First-principles data

We ran transition-state theory on HSE06-D3(BJ)//r2SCAN+rVV10 on the reaction O-H* + Hf(OtBu)4 → O-Hf(OtBu)3* + tBuOH (Hf(OtBu)4 = tetrakis(tert-butoxo)hafnium) at a full inhibitor layer of (dimethylamino)trimethylsilane (bound by SiMe3(NMe2) + H* → SiC3H9* + C2H7N; 2.8 per nm²), less one molecule per cell, on a-SiO2 with an OH site density of 4.1 sites/nm² (10 Pa gas pressure, 1.45 nm² cell) (remark: not checked against measurements; one patch of a glass that a learned potential made; the slab has a lower form; with estimated vibrations) and found that its Arrhenius parameter E_a for the rate constant from the adsorbed state at 250 °C is 0.71 eV, its log10[k(250 °C)/s⁻¹] for the adsorbed precursor state reacting is 3.9, its lg(k_rev/s⁻¹), T = 250 °C is 6.1, its Arrhenius desorption energy E_des of the gaseous product, T = 250 °C is 0.47 eV, its log10[k_des(product) (s⁻¹)] at 250 °C is 10.8 and its log10 of the probability of reaction per gas-surface collision at 250 °C is -8.3.

We ran B2GP-PLYP-D3(BJ)//ωB97X-D3(BJ) on the gas-phase dissociative electron attachment e⁻ + In(NEtMe)3 → In(NEtMe)2⁻ + NEtMe (remark: not checked against measurements) and found that its thermochemical reaction threshold ΔE(0 K) is 0.39 eV.

We ran r2SCAN with HSE06 band edges + a polaron self-interaction correction on aluminum replacing zirconium (Al_Zr) in ordered Hf0.5Zr0.5O2 (Cmmm) (remark: the host's gap may be too narrow; the carriers probably lie mostly on the host's atoms; this method missed its lab check) and found that its (-/0) CTL above the VBM is 0.99 eV and its (-/0) CTL below the CBM is 4.31 eV.

When CeF6³⁻ (aq) (octahedral, S = 1/2) is calculated with B3LYP-D4/C-PCM with no outer waters, the harmonic frequency of the highest-energy normal mode is 369 cm^-1.

We ran r2SCAN-D4//ωB97X-D3(BJ) on the gas-phase electron-impact dissociative ionization e + NCl2Br → NClBr⁺ + Cl + 2e (remark: not checked against measurements) and found that its thermochemical reaction threshold ΔE(0 K) is 11.17 eV.

When the gas-phase dissociative ionization e⁻ + WHCl4 → WHCl3 + Cl⁺ + 2 e⁻ is calculated with PBE0-D3(BJ)//ωB97X-D3(BJ) (remark: not checked against measurements), the thermochemical reaction threshold ΔE(0 K) is 15.92 eV.

We ran r2SCAN on r2SCAN+rVV10 geometries on intact adsorbed SiMe3(NMe2) on bare (110) face of GaAs (at a coverage of 0.74/nm²) and found that its change in the vacuum energy level from the adsorbate-free to the adsorbate-covered surface is -1.01 eV.

When calcium replacing indium (Ca_In) in bixbyite In2O3 (Ia-3) (charge 0, spin 1/2, on the In site with 6 O at a mean 2.18 Å, about C1 symmetry, nucleus: In with 5 O at 2.08 to 2.21 Å, 2.53 Å from the atom with the most spin) is calculated with DD-PBE0 on HSE06 geometries (remark: a lower, rearranged state exists; the isotropic part lacks core polarization), the Fermi contact hyperfine parameter a of ¹¹⁵In is -224 MHz and the ¹¹⁵In dipolar hyperfine coupling T (A∥ = A_iso + 2T) is -2.93 MHz.

We ran scalar-relativistic ωB97M-V on an isolated pair of neutral Zr and Te atoms (lowest electronic state found, relative to the separate atoms) (remark: not checked against measurements) and found that its energy relative to the separated atoms at R = 0.35 Å is 8219.4 eV, its energy relative to the separated atoms at R = 0.4 Å is 5636.4 eV, its energy relative to the separated atoms at R = 0.45 Å is 4029.0 eV, its energy relative to the separated atoms at R = 0.5 Å is 2991.9 eV, its energy relative to the separated atoms at R = 0.6 Å is 1731.9 eV and its energy relative to the separated atoms at R = 0.7 Å is 1019.6 eV.

When the gas-phase ion-pair formation e⁻ + GeCl2(NMe2) → GeCl(NMe2)⁺ + Cl⁻ + e⁻ is calculated with B2GP-PLYP-D3(BJ)//ωB97X-D3(BJ) (remark: not checked against measurements), the thermochemical reaction threshold ΔE(0 K) is 6.84 eV.

When a vacancy of Si in beta-Si3N4 (P63/m) (net spin 1 μB at charge -3 and 0 μB at charge -4) is calculated with HISS (remark: an unsure charge correction; this method missed its lab check), the (4-/3-) CTL above the VBM is 3.88 eV and the (4-/3-) CTL below the CBM is 2.75 eV.

When a gold–fluorine defect pair (Au_Si–F_i) in diamond cubic Si (net magnetization 0 μB (q = +2), 1 μB (q = +1)) is calculated with HISS (remark: it has rearranged away from the named sites; such values missed their lab check), the vertical emission energy for radiative electron capture at charge state +2 is 1.07 eV, the Franck-Condon photoionization energy for electron release from charge +1 is 1.32 eV, the vertical emission energy for radiative capture of a hole by the defect in charge state +1 is 0.10 eV and the vertical optical ionization energy, hole to the valence band, initial charge state +2 is 0.35 eV.

We ran non-spin-polarized r2SCAN+rVV10//rev-vdW-DF2 on NHNH(ads) → NHN(ads) + H(ads) on the Mo(321) surface (remark: the same calculation in rev-vdW-DF2 missed its lab check; these minima needn't be the lowest) and found that its forward energy barrier measured from the nearest reactant-side minimum along the reaction path is 0.390 eV and its reverse activation barrier from the local minimum immediately after the transition state is 1.479 eV.

When an In atom (neighbours O at 2.18, 2.19, 2.20, 2.21, 2.24 and 2.27 Å; nearest metal Ga at 2.98 Å; 5.17 Å from the defect) at an O vacancy (charge +1; the missing O was bonded to 1 In and 2 Ga; nearest metals Ga at 1.8 Å, Ga at 2.3 Å, In at 3.3 Å, In at 3.3 Å and Ga at 3.5 Å) in amorphous InGaZnO_x (In/Ga/Zn molar ratio 1/2/1) is calculated with HSE06 on r2SCAN geometries (remark: not checked against measurements; a learned potential made the glass; this method's Ga and In couplings were 30 to 70% too small in two measured radicals; the isotropic part lacks core polarization; this form is never the stable one in HSE06), the a_iso(¹¹⁵In) is 40.7 MHz, the principal ¹¹⁵In hyperfine coupling constant of least magnitude is 39.9 MHz, the intermediate-magnitude principal value of the ¹¹⁵In hyperfine tensor is 40.0 MHz and the ¹¹⁵In A-tensor principal value (largest by absolute value) is 42.2 MHz.

We ran DD-r2SCAN on silver replacing hafnium (Ag_Hf) in m-HfO2 (net magnetization 1 μB (q = 0), 0 μB (q = -1)) (remark: one charge is never the lowest (negative U)) and found that its (-/0) CTL above the VBM is 1.59 eV and its (-/0) CTL below the CBM is 4.99 eV.

When the MoF6 + Al(CH3)2Cl → MoClF5 + Al(CH3)2F ligand-exchange transition state in the gas phase (step 1 of 2 along the singlet reaction coordinate) is calculated with ωB97X-D3(BJ), the r(Al–F) for the bond made in the reaction is 2.01 angstrom and the Mayer bond index of the Al-F bond that the reaction creates is 0.26.

When one Mo atom on free-standing graphene with a Stone-Wales defect is calculated with HSE06+rVV10 on r2SCAN+rVV10 geometries (remark: the same calculation in r2SCAN+rVV10 missed its lab check), the E_b at the lowest-energy site, relative to the free atom (positive = bound) is 1.31 eV, the E_TS − E_free atom for penetration through the sheet is 1.88 eV, the lowest-energy-site energy with respect to an adatom on the pristine monolayer is -1.04 eV and the energy difference between the penetration transition state and an adatom on the pristine sheet, positive if the transition state is higher is 2.14 eV.

When one N2 molecule in Al2O3 in the amorphous state (lowest-energy interstitial site of one cell, centre 2.32 Å from the nearest pristine host atom, shortest contact with the host N···Al 2.14 Å) is calculated with r2SCAN+rVV10 (remark: not checked against measurements; a learned potential made the glass; for the intact gas, which may also react with the glass), the solution energy E_sol (gas-phase reference, negative = bound) is 0.73 eV and the ZPE correction to the solution energy is 0.07 eV.

We ran DFT (r2SCAN) on the Σ5 (310)[001] symmetric tilt grain boundary in bcc Ta (remark: this method missed its lab check) and found that its E_GB is 1.425 J m⁻² and its interface excess volume per area is 0.30 angstrom.

We ran r2SCAN on r2SCAN+rVV10 geometries on one triplet O2 molecule in hydrogenated a-SiCN containing 39 atom % H (Si36N22C28H54 supercell) (at the bottleneck of one simulation cell, centered 2.04 Å from the nearest atom of the unperturbed glass, shortest guest–host contact O···H 2.20 Å) (remark: not checked against measurements; the glass is a bond-switching model; the search can miss sites where the gas takes an electron or reacts) and found that its permeation barrier (highest point on the lowest-barrier path through the glass, relative to the free gas) is 0.42 eV and its energy barrier for diffusion along the easiest path through the glass (highest point minus lowest-energy site) is 0.44 eV.

When the gas-phase dissociative electron attachment e⁻ + InH(OMe) → InH + OCH3⁻ is calculated with CCSD(T)//ωB97X-D3(BJ) (remark: not checked against measurements), the thermochemical reaction threshold ΔE(0 K) is 0.28 eV.

When the gas-phase dissociative ionization e⁻ + SnOI2 → SnOI + I⁺ + 2 e⁻ is calculated with ωB97M-V//ωB97X-D3(BJ) (remark: not checked against measurements), the thermochemical reaction threshold ΔE(0 K) is 11.96 eV.

When a tungsten–vacancy defect pair (W_In–V_In) in InGaZnO4 (P2/m) (Ga and Zn ordered in rows, charge +2, spin 1, on the In site with 6 O at a mean 2.19 Å and the In site with 6 O at a mean 2.19 Å, about C2 symmetry, nucleus: In with 6 O at 2.11 to 2.22 Å, 2.22 Å from the atom with the most spin, mean of 2 alike) is calculated with r2SCAN on HSE06 geometries, the e²Qq/h of ¹¹⁵In is 145 MHz and the atomic spin population (Voronoi partitioning) is -0.006 electrons.

We ran rev-vdW-DF2//r2SCAN+rVV10 on the reaction [S]* + Hf(NMe2)4 → NMe2* + [S]Hf(NMe2)3* (Hf(NMe2)4 = tetrakis(dimethylamido)hafnium) at a full inhibitor layer of benzenethiol (bound by PhSH → C6H5* + S* + ½ H2; 1.9 per nm²) on bare Ru(0001) surface (in-plane cell area 1.57 nm²) (remark: not checked against measurements) and found that its energy change of reaction from isolated reactants to adsorbed products is 0.97 eV and its energy of the separated products relative to the separated reactants is 3.95 eV.